{"compound": "Ca3Mg2Cu2P4", "space_group": "#164", "method": "DFT-HSE06", "volume [Å³ per atom]": 20}
{"compound": "Fr2CdTe2", "space_group": "Ibam", "method": "DFT-PBEsol", "elastic Debye temperature [K]": 87.38}
{"compound": "CrNi4", "space_group": "#87", "method": "DFT-PBEsol", "remark": "without LO-TO splitting", "top optical phonon [cm⁻¹]": 292}
{"compound": "InI", "space_group": "Cmme", "method": "rVV10", "remark": "without LO-TO splitting", "top optical phonon [cm⁻¹]": 131}
{"compound": "Hf2NbCN2", "space_group": "#107", "method": "PET-OMat-S (machine-learned potential)", "volume [Å³ per atom]": 12}
{"compound": "Sn2Ge4SiC", "space_group": "#42", "method": "DFT-PBEsol", "longitudinal speed of sound in a polycrystal [km/s]": 5.042, "transverse speed of sound in a polycrystal [km/s]": 2.928, "elastic Debye temperature [K]": 346.5}
{"compound": "Ca2RhPdGa", "space_group": "#44", "method": "DFT-r2SCAN", "lowest optical phonon at the zone centre (negative if imaginary) [cm⁻¹]": 106.9}
{"compound": "AgScS2", "space_group": "P3m1", "system": "on the lattice of AgAlS2", "method": "DD-RSH-CAM", "calculated band gap [eV]": 2.0}
{"compound": "WCo2", "space_group": "#71", "method": "rev-vdW-DF2", "energy of formation [eV per atom]": 0.0}
{"compound": "GaIn2B2N5", "space_group": "#8", "method": "MACE-MPA-0 (machine-learned potential)", "highest zone-centre vibration of the computed cell [cm⁻¹]": 848.5}
{"compound": "HfTiVN3", "space_group": "#44", "method": "DFT-HSE06", "remark": "doubtful: a missing or small moment may come from starting with too little spin, or none", "energy of formation [eV per atom]": -1.5}
{"compound": "MgPbCdSnTe4", "space_group": "#10", "method": "DFT-HSE06", "energy of mixing from Pb2CdSnTe4 and Mg2CdSnTe4 in the P2/m structure [meV/atom]": 8.674}
{"compound": "LaIrAs", "space_group": "#109", "system": "-1% biaxial strain in the (100) plane", "method": "PET-MAD-S 1.6 (machine-learned potential)", "remark": "without LO-TO splitting", "top optical phonon [cm⁻¹]": 241}
{"compound": "Rb3NbSeTe3", "space_group": "#160", "system": "+2.4% biaxial strain in the (0001) plane, other dimensions held", "method": "evGW0@r2SCAN", "calculated band gap [eV]": 3.0}
{"compound": "Na2Mg2PAs", "space_group": "P4mm", "method": "DFT (LDA)", "calculated band gap [eV]": 1.2}
{"compound": "Zr2S", "space_group": "#164", "method": "DFT-r2SCAN", "density of states within about 0.4 eV of the Fermi level [states/eV per atom]": 0.436}